## reaction MoO2Br2(g) + 3 SiH4(g) → Mo(s) + SiBr2(g) + 2 SiH3OH(g) + 2 H2(g)
RPBE//rev-vdW-DF2 results
remark: this method missed its lab check, putting depositions too far uphill
electronic reaction energy: -0.26 eV
reaction free energy with each gas at 1 bar (200 °C): -0.87 eV
reaction free energy with each gas at 1 bar (300 °C): -1.03 eV
reaction free energy with each gas at 1 bar (400 °C): -1.19 eV